Task: estimate the SevenNet-l3i5 (machine-learned potential) result for CuZnO2 (P-4m2).
Answer: formation energy -0.9 eV/atom